{"formula": "intermetallic IrCuZn", "sg": "C2/m", "xc": "DFT (r2SCAN)", "bulk modulus B [GPa]": 204}
{"formula": "SrPr7Ni8Bi8", "sg": "F-43m", "xc": "hybrid DFT (HSE06)", "E_f [eV per atom]": -0.76}
{"formula": "rubidium lithium molybdenum chloride (Rb2LiMoCl6)", "sg": "Fm-3m", "case": "(111) facet", "xc": "r2SCAN+U+rVV10", "ionisation energy [eV]": 5.71}
{"formula": "intermetallic Y2Au2Sn", "sg": "P42/mnm", "xc": "r2SCAN+rVV10", "net spin moment [Bohr magnetons per atom]": 0.00}
{"formula": "magnesium niobium oxide (Mg3Nb6O11)", "sg": "P-3m1", "xc": "hybrid DFT (HSE06)", "calculated lowest direct bandgap [eV]": 1.68}
{"formula": "barium copper vanadium oxide (BaCu2V2O8)", "sg": "I-42d", "xc": "r2SCAN+U", "largest atom-resolved magnetic moment [Bohr magnetons]": 0.66, "spontaneous magnetization [T]": 0.00, "energy of the lowest non-ferromagnetic order relative to the ferromagnetic state [meV per magnetic atom]": -21}
{"formula": "titanium germanide (Ti2Ge)", "sg": "P63/mmc", "xc": "DFT (r2SCAN)", "bulk modulus B [GPa]": 137}
{"formula": "VFe2B4", "sg": "Immm", "case": "(112) surface", "xc": "DFT (r2SCAN)", "surface energy γ [J m⁻²]": 2.32}
{"formula": "intermetallic Ca8Y", "sg": "I4/mmm", "xc": "DFT (r2SCAN)", "net spin moment [Bohr magnetons per atom]": 0.00}
{"formula": "intermetallic Nb5Ga13(191) surface", "sg": "Cmmm", "xc": "DFT (r2SCAN)", "E_vac − EF [eV]": 4.28}
{"formula": "CuGeON(011) surface", "sg": "Pmc21", "xc": "r2SCAN+rVV10", "remark": "may be polar", "surface energy γ [J m⁻²]": 1.16}
{"formula": "CaB2C2(001) surface", "sg": "I4/mcm", "xc": "r2SCAN+rVV10", "surface energy γ [J m⁻²]": 1.57}
{"formula": "LaHf3N4", "sg": "P63/mmc", "xc": "DFT (r2SCAN)", "calculated Eg [eV]": 0.00}
{"formula": "intermetallic RuSn2", "sg": "I4/mcm", "xc": "DFT (r2SCAN)", "shear modulus μ [GPa]": 69, "Young's modulus [GPa]": 177}
{"formula": "orthorhombic CaZrO3", "case": "point defect Al_i", "xc": "the study of a defect (r2SCAN, against HSE06's band edges, with one trapped carrier's self-interaction removed)", "defect formation energy E_f (EF at midgap, most favorable chemical potentials) [eV]": -0.99, "energy to form the interstitial from its elemental reservoir at a mid-gap Fermi level [eV]": -1.45}
{"formula": "iron aluminum germanide (Fe6AlGe)", "sg": "P4/mmm", "xc": "DFT (r2SCAN)", "crystal density [g/cc]": 7.44, "energy relative to competing phases [meV atom⁻¹]": 5, "cohesive energy of the solid [eV per atom]": 4.56, "Fermi-level density of states [per eV per atom]": 0.43}